Simulation summary

When a complex of Mg incorporated on the In sublattice and the In vacancy (Mg_{In}–V_{In}) in bixbyite In2O3 (charge -1, spin 1/2, on the In site with 6 O at a mean 2.18 Å and the In site with 6 O at a mean 2.19 Å, about C1 symmetry, nucleus: In with 6 O at 2.09 to 2.49 Å, 3.33 Å from the atom with the most spin) is calculated with DFT-HSE06 (remark: the isotropic part lacks core polarization), the smallest-magnitude principal value of the ¹¹⁵In hyperfine tensor is -29.5 MHz, the principal ¹¹⁵In hyperfine coupling constant of intermediate magnitude is -32.2 MHz and the largest-magnitude principal value of the ¹¹⁵In hyperfine tensor is -33.2 MHz.

When the reaction Rh(CH2CHCH2)* → Rh* + CH2CHCH2* on Rh(111) is calculated with r²SCAN+rVV10//rev-vdW-DF2 (remark: this method puts whole depositions too far uphill; the slab's lower magnetic state isn't used), the surface reaction energy ΔE, each adsorbate in its own cell is 0.10 eV.

When the aqueous oxidation of the In-P bond of In(OH)2(H2O)-PH2 (a cluster model of InP) by H2O2 (3 further explicit waters, etchant at 1 mol/L, multistep oxidation) is calculated with ωB97M-V/SMD//B3LYP-D4 (remark: this method missed its lab check; probably too high, as this functional overestimates saddles with a long O-O bond; the metal has fewer neighbors than in many solids, so may react far more easily than its film; the metal may hold too few waters; ωB97M-V's barriers on metals are below measured ones), the ΔE‡_elec(gas) contribution to ΔG‡ (25 °C) is 188.2 kJ mol⁻¹, the continuum solvation contribution to the Gibbs energy of activation at 25 °C is -43.2 kJ mol⁻¹, the zero-point correction to the Gibbs free energy barrier at 25 °C is -11.1 kJ mol⁻¹, the ΔH_therm contribution to ΔG‡(25 °C) is 4.7 kJ mol⁻¹ and the −TΔS contribution to ΔG‡ at 25 °C is -11.0 kJ mol⁻¹.

We ran r²SCAN on HSE06 geometries on the Mg vacancy (V_{Mg}) in rocksalt MgO (charge +2, spin 2, about D4h symmetry, nucleus: O with 5 Mg at 2.07 to 2.10 Å, 3.0 Å from the atom with the most spin, mean of 2 alike) (remark: HSE06, which gave the structure, may spread the hole too far; in a test radical the isotropic part was over 25% off the all-electron value) and found that its ¹⁷O isotropic hyperfine coupling constant is -8.97 MHz and its b(¹⁷O) in A∥ = a + 2b is -7.23 MHz.

We ran rev-vdW-DF2 on an adlayer of CH3 on Cu(111) (0.9 nm² cell) and found that its Φ(θ = 8.9 nm⁻²) is 4.43 eV, its average Bader charge per adsorbate at a coverage of 8.9 nm⁻² is -0.29 e, its Φ(θ = 10.0 nm⁻²) is 4.45 eV and its average Bader charge per adsorbate at a coverage of 10.0 nm⁻² is -0.28 e.

When an In atom (bonded to 5 O; 3.77 Å from the defect) at an O vacancy (charge +2; the missing O was bonded to 2 In and 1 Ga; nearest metals In at 2.6 Å, In at 2.6 Å, Zn at 2.8 Å, In at 2.9 Å and Ga at 3.1 Å) in amorphous InGaZnO4 (cooled at 270 K/ps) is calculated with DFT-r2SCAN (remark: such values missed their lab check, which had only other elements; a learned potential made the glass), the C_Q (e²qQ/h) of ¹¹⁵In is 106 MHz and the quadrupole asymmetry parameter η is 0.61.

We ran r²SCAN+rVV10 on the HF + bare TiN(111) (Ti-terminated) system (intact molecule, surface coverage 1.08 nm^-2) (remark: the slab's magnetism is unchecked; the slab's magnetism is probably much exaggerated; at best metastable, as a reacted form is lower in r2SCAN+rVV10) and found that its Bader charge on the adsorbate (net, positive for electron loss) is -0.31 e, its change in surface work function due to the adsorbate is -0.02 eV and its magnitude of the net Hirshfeld spin moment on the adsorbate is 0.06 Bohr magnetons.

We ran r²SCAN+rVV10//rev-vdW-DF2 on the reaction Al(CH3)F2* → AlF2* + CH3* on Mo(321) (remark: the same calculation in rev-vdW-DF2 missed its lab check) and found that its reaction barrier measured from the adsorbed reactant is 0.11 eV and its ETS relative to the gas-phase reactant is -2.73 eV.

We ran r²SCAN ΔSCF on r²SCAN+rVV10 geometries on a surface Si atom (bonded to H and 3 O; 3.5 Å below the adsorbate-free surface's top heavy atom) beside reacted BH3 (split into BH2 (on O) and H (on Si)) on SiO2 (amorphous, 4.1 surface OH per nm²) (coverage 0.69 × 10¹⁴ cm⁻²) (remark: its lab check passed, but had no case like this; one small patch, and a learned potential made the glass; the surface is metastable, as it has a lower form; other products may be lower) and found that its Si 2p3/2 core-electron binding energy (CEBE) from the adsorbate-free substrate's vacuum level on a scale anchored to one measured line is 108.38 eV, its XPS chemical shift of Si 2p3/2 from the substrate component is -0.48 eV, its initial-state term of ΔEB(Si 2p3/2) relative to the substrate line is -0.39 eV and its final-state contribution to the Si 2p3/2 core-level shift relative to the substrate peak is -0.09 eV.

We ran PBEsol ΔSCF on r²SCAN geometries on Ca incorporated on the Ga sublattice (Ca_{Ga}) in hexagonal GaN (charge -1, atom: Ga with 4 N at 1.88 to 1.96 Å, 3.2 Å from the defect) (remark: such values missed their lab check, which had only other elements) and found that its Ga 2p core-level shift relative to the perfect crystal is -0.49 eV.

We ran DFT-HSE06 on the O vacancy (V_{O}) in theta-Al2O3 (charge +1, spin 1/2, on the O site with 3 Al at a mean 1.83 Å, about Cs symmetry, nucleus: O with 3 Al at 1.76 to 1.84 Å, 3.42 Å from the atom with the most spin, mean of 2 alike) (remark: this charge is never the stable one) and found that its ¹⁷O A-tensor eigenvalue of smallest magnitude is -13.0 MHz, its ¹⁷O principal hyperfine coupling constant (middle by magnitude) is -13.0 MHz, its largest-magnitude principal value of the ¹⁷O hyperfine tensor is -21.3 MHz and its core-polarisation term of the isotropic ¹⁷O HFCC is 1.82 MHz.

We ran DFT-PBEsol on interstitial O at the coincidence interface of B20 CoSi(001) with bcc Ta(110) (A = 1.15 nm² per solute, coincidence lattice of 6:15 surface meshes, azimuthal rotation 1°, Ta strained by 2.7% and -3.2%) (remark: the same calculation in r2SCAN missed its lab check; an idealized interface, with no sites tried inside the Ta; the interface was relaxed in a higher electronic state; the conductor would break within itself first) and found that its Rice-Wang strengthening energy per solute atom (positive = strengthening, negative = embrittling), solute remaining on the Ta surface is -1.07 eV.